{"compound": "gaseous Ni(CO)2(NMe3)", "system": "name: dicarbonyl(trimethylamine)nickel", "method": "ωB97M-V//ωB97X-D3(BJ)", "cation energy change on optimisation from the neutral molecule's geometry [eV]": -0.66}
{"compound": "180° domain wall on (010) in polar orthorhombic (Pca21) Hf₀.₉₂₉La₀.₀₃₆Ta₀.₀₃₆O₂", "system": "opposite tetragonal pattern on the two sides, polar layers in registry, local Pbca structure, one random alloy configuration, 168-site supercell", "method": "HSE06 on r2SCAN+rVV10 geometries", "remark": "not checked against measurements", "EDW [mJ/m²]": -35}
{"compound": "monoclinic ZrO₂", "system": "O–Ge complex (Oᵢ–Ge_Zr), O site (4 × Zr, 2.15–2.27 Å), q = 0", "method": "DFT (r2SCAN)", "remark": "such values missed their lab check", "O 1s initial-state CLS (binding-energy scale, perfect-crystal reference) of one atom at a distance of 2.8 Å from the defect centre [eV]": 0.43, "O 1s initial-state CLS (binding-energy scale, perfect-crystal reference) of one atom at a distance of 3.6 Å from the defect centre [eV]": 0.08, "O 1s initial-state CLS (binding-energy scale, perfect-crystal reference) of one atom at a distance of 3.7 Å from the defect centre [eV]": -0.07}
{"compound": "yttrium-doped Hf₀.₅Zr₀.₅O₂, monoclinic P21/c polymorph, 6.25% cation-site substitution, 1.56% of O sites vacant as compensation", "system": "fully relaxed, single Hf₁₅Zr₁₅Y₂O₆₃ SQS", "method": "DFT-LDA", "pseudocubic lattice parameter, shortest axis [Å]": 5.103, "length of the middle pseudocubic axis [Å]": 5.164, "longest edge of the pseudocubic cell [Å]": 5.256}